DFT results

[Boltzmann equation in the hybrid HSE06] Cu₂HgIn₂S₅ (space group #20), temperature: 300: average κL at 300 K (HSE06, BTE) = 2.09 W/(m K), phonon thermal conductivity κph in the direction where it is lowest, from the Boltzmann equation with HSE06 at 300 K = 1.48 W/(m K), max-to-min anisotropy ratio of the phonon thermal conductivity at 300 K from HSE06 BTE calculations = 1.71, mean phonon Γ/ω (HSE06, 300 K) = 3.1 %, off-diagonal share of the phonon thermal conductivity at 300 K calculated with HSE06 = 8.35 %
[Boltzmann equation in the hybrid HSE06] kesterite-type Cu₂S₄SnZn, temperature: 300: average κL at 300 K (HSE06, BTE) = 8.52 W/(m K), phonon thermal conductivity κph in the direction where it is lowest, from the Boltzmann equation with HSE06 at 300 K = 8.33 W/(m K), max-to-min anisotropy ratio of the phonon thermal conductivity at 300 K from HSE06 BTE calculations = 1.07, mean relative phonon linewidth at 300 K (BTE, HSE06) = 2.80 %, proportion of lattice thermal conductivity due to interband phonon tunnelling at 300 K (Boltzmann transport, HSE06) = 2.00 % [expt.: thermal conductivity 4.72 W/(m K) (300 K)]
[Boltzmann equation in the hybrid HSE06] Ca₅O₆V (space group #12), temperature: 300 (remark: without scattering by spins): average κL at 300 K (HSE06, BTE) = 14.71 W/(m K), HSE06 lattice thermal conductivity along the least conductive direction at 300 K = 13.03 W/(m K), lattice thermal conductivity anisotropy κ_max/κ_min at 300 K (HSE06) = 1.37
[Boltzmann equation in the hybrid HSE06] β-O₄SiSr₂ (space group #14), temperature: 300: average κL at 300 K (HSE06, BTE) = 1.67 W/(m K), phonon thermal conductivity κph in the direction where it is lowest, from the Boltzmann equation with HSE06 at 300 K = 1.40 W/(m K), max-to-min anisotropy ratio of the phonon thermal conductivity at 300 K from HSE06 BTE calculations = 1.47, mean relative phonon linewidth at 300 K (BTE, HSE06) = 3.54 %, proportion of lattice thermal conductivity due to interband phonon tunnelling at 300 K (Boltzmann transport, HSE06) = 25.92 %
[Boltzmann equation in the hybrid HSE06] Be₂MgTe₃ (space group #9), temperature: 300: average κL at 300 K (HSE06, BTE) = 16.15 W/(m K), phonon thermal conductivity κph in the direction where it is lowest, from the Boltzmann equation with HSE06 at 300 K = 15.36 W/(m K), max-to-min anisotropy ratio of the phonon thermal conductivity at 300 K from HSE06 BTE calculations = 1.09, mean relative phonon linewidth at 300 K (BTE, HSE06) = 0.50 %, proportion of lattice thermal conductivity due to interband phonon tunnelling at 300 K (Boltzmann transport, HSE06) = 0.69 %
[Boltzmann equation in the hybrid HSE06] HfO₄Zr (space group #14), temperature: 300: average κL at 300 K (HSE06, BTE) = 15.19 W/(m K), phonon thermal conductivity κph in the direction where it is lowest, from the Boltzmann equation with HSE06 at 300 K = 13.50 W/(m K), max-to-min anisotropy ratio of the phonon thermal conductivity at 300 K from HSE06 BTE calculations = 1.34, mean relative phonon linewidth at 300 K (BTE, HSE06) = 1.69 %, proportion of lattice thermal conductivity due to interband phonon tunnelling at 300 K (Boltzmann transport, HSE06) = 2.67 %
[Boltzmann equation in the hybrid HSE06] Pd6Ag2S (space group Fm-3m), temperature: 300 (remark: without scattering by electrons; metallic, and in good metals electrons carry most of the heat; the lattice part leaves out scattering by electrons, so may be too high): average κL at 300 K (HSE06, BTE) = 2.05 W/(m K), phonon thermal conductivity κph in the direction where it is lowest, from the Boltzmann equation with HSE06 at 300 K = 2.05 W/(m K), max-to-min anisotropy ratio of the phonon thermal conductivity at 300 K from HSE06 BTE calculations = 1.00
[Boltzmann equation in the hybrid HSE06+D3] InSnTe (space group #166), temperature: 300: average κL at 300 K (HSE06, BTE) = 4.76 W/(m K), phonon thermal conductivity κph in the direction where it is lowest, from the Boltzmann equation with HSE06 at 300 K = 1.74 W/(m K), max-to-min anisotropy ratio of the phonon thermal conductivity at 300 K from HSE06 BTE calculations = 3.61, mean relative phonon linewidth at 300 K (BTE, HSE06) = 1.16 %, proportion of lattice thermal conductivity due to interband phonon tunnelling at 300 K (Boltzmann transport, HSE06) = 0.77 %
[Boltzmann equation in the hybrid HSE06] AgIn2AsTe2 (space group I-4m2), temperature: 300: average κL at 300 K (HSE06, BTE) = 2.67 W/(m K), phonon thermal conductivity κph in the direction where it is lowest, from the Boltzmann equation with HSE06 at 300 K = 1.69 W/(m K), max-to-min anisotropy ratio of the phonon thermal conductivity at 300 K from HSE06 BTE calculations = 1.87, mean relative phonon linewidth at 300 K (BTE, HSE06) = 2.85 %
[Boltzmann equation in the hybrid HSE06+D3] AlS (space group R3m), temperature: 300 (remark: relaxed again to a volume 8% smaller than its try's): average κL at 300 K (HSE06, BTE) = 39.07 W/(m K), phonon thermal conductivity κph in the direction where it is lowest, from the Boltzmann equation with HSE06 at 300 K = 4.29 W/(m K), max-to-min anisotropy ratio of the phonon thermal conductivity at 300 K from HSE06 BTE calculations = 13.15, mean relative phonon linewidth at 300 K (BTE, HSE06) = 0.55 %, proportion of lattice thermal conductivity due to interband phonon tunnelling at 300 K (Boltzmann transport, HSE06) = 0.11 %
[Boltzmann equation in the hybrid HSE06] LaO₄Sb (space group #60), temperature: 300: average κL at 300 K (HSE06, BTE) = 3.52 W/(m K), phonon thermal conductivity κph in the direction where it is lowest, from the Boltzmann equation with HSE06 at 300 K = 2.44 W/(m K), max-to-min anisotropy ratio of the phonon thermal conductivity at 300 K from HSE06 BTE calculations = 1.74, mean relative phonon linewidth at 300 K (BTE, HSE06) = 1.73 %, proportion of lattice thermal conductivity due to interband phonon tunnelling at 300 K (Boltzmann transport, HSE06) = 9.68 %
[Boltzmann equation in the hybrid HSE06] BeHg₃Te₄ (space group #215), temperature: 300: average κL at 300 K (HSE06, BTE) = 1.46 W/(m K), phonon thermal conductivity κph in the direction where it is lowest, from the Boltzmann equation with HSE06 at 300 K = 1.46 W/(m K), max-to-min anisotropy ratio of the phonon thermal conductivity at 300 K from HSE06 BTE calculations = 1.00, mean relative phonon linewidth at 300 K (BTE, HSE06) = 4.04 %